With HSE06 ΔSCF on r2SCAN+rVV10 geometries, we obtain for a surface Hf atom (bonded to 6 O, and to O of the adsorbate; 1.6 Å below the adsorbate-free surface's top heavy atom) beside intact adsorbed O3 on hydroxylated monoclinic HfO2(-111), with 2.3 terminal OH and 2.3 bridging OH per nm² (coverage 0.76 per nm²) (remark: its lab check passed, but had no case like this; less sure for a transition metal in a compound) a core-level Hf 4f7/2 binding-energy shift (relative to the substrate's own line) of 0.48 eV.